Computed values

formula & space group & case & functional & remark & surface energy [J/m2] \\
\hline
AuAg & #187 & (11$\bar{2}$0)-oriented surface, thickness t = 4.3 Å & EAM (force field) & - & 1.16 \\
Sc$_{4}$InGaN$_{2}$ & #187 & (11$\bar{2}$0)-oriented surface, thickness t = 8.0 Å & HISS & doubtful: it includes the strain energy of another functional's geometry & 1.56 \\
TaCo$_{6}$Al$_{5}$ & #65 & (010)-oriented surface, thickness t = 12.2 Å & PBEsol & - & 2.05 \\
Cd$_{2}$Zn$_{2}$S$_{3}$Se & #160 & (11$\bar{2}$0)-oriented surface, thickness t = 4.0 Å & PBEsol & - & 0.34 \\
Zr$_{3}$CoGe$_{2}$ & #62 & (001)-oriented surface, thickness t = 15.6 Å & PBEsol & - & 1.89 \\
CoNi$_{4}$ & #12 & (100)-oriented surface, thickness t = 3.5 Å & PBEsol & - & 2.72 \\
Cr$_{2}$Al$_{3}$ & #213 & (001)-oriented surface, thickness t = 8.1 Å & PBEsol & doubtful & 2.00 \\
Zr4IrGa & I422 & (100) surface, 6.6 Å film & PET-OMAD-S (machine-learned potential) & - & 1.91 \\
Sc$_{2}$NiAl & #123 & (110)-oriented surface, thickness t = 11.3 Å & PBEsol & - & 1.53 \\
W$_{6}$Mo & #139 & (001)-oriented surface, thickness t = 11.0 Å & EAM (force field) & - & 2.99 \\
Nb3TiC2Ge2 & P3m1 & (11-20) surface, 7.9 Å film & r2SCAN+SOC & doubtful: it includes the strain energy of another functional's geometry & 2.31 \\
Zr5VRu4 & P4/mmm & (110) surface, 6.8 Å film & MACE-MPA-0 (machine-learned potential) & - & 1.85 \\
TiIrGe & #62 & (001)-oriented surface, thickness t = 14.7 Å & mBEEF & doubtful: it includes the strain energy of another functional's geometry & 2.32 \\
NiNbP$_{2}$ & #194 & (11$\bar{2}$0)-oriented surface, thickness t = 8.4 Å & vdW-DF2 & doubtful: it includes the strain energy of another functional's geometry & 1.50 \\
HgIn$_{4}$As$_{4}$Se & #160 & (11$\bar{2}$0)-oriented surface, thickness t = 4.3 Å & r2SCAN+D3(BJ)+SOC & doubtful: it includes the strain energy of another functional's geometry & 0.47 \\
Ag$_{2}$CdSiSSe$_{3}$ & #8 & (010)-oriented surface, thickness t = 8.2 Å & PET-OMat-S (machine-learned potential) & - & 0.29 \\
Ca4PtAu & C2/c & (001) surface, 10.9 Å film & WC & doubtful: it includes the strain energy of another functional's geometry & 0.91 \\
Fe2Pt2PdNi & Cm & (010) surface, 3.8 Å film & HSE06 & doubtful: it includes the strain energy of another functional's geometry & 1.91 \\
Hg$_{2}$Zn$_{3}$Se$_{3}$Te$_{2}$ & #160 & (11$\bar{2}$0)-oriented surface, thickness t = 8.5 Å & r2SCAN & - & 0.18 \\
Y$_{3}$CuO$_{6}$ & #2 & (110)-oriented surface, thickness t = 11.5 Å & r2SCAN & - & 1.19 \\
RuCo$_{5}$Al$_{6}$ & #65 & (010)-oriented surface, thickness t = 6.0 Å & SevenNet-0 (machine-learned potential) & - & 2.25 \\
Sr3In4Ge2 & C2/m & (010) surface, 4.6 Å film & BEEF-vdW & doubtful: it includes the strain energy of another functional's geometry & 0.63 \\
ScCuIn & P63/mmc & (11-20) surface, 9.0 Å film & BEEF-vdW & doubtful: it includes the strain energy of another functional's geometry & 1.21 \\
Ba2SiO4 & P21/m & (010) surface, 8.5 Å film & HSE06 & - & 0.58 \\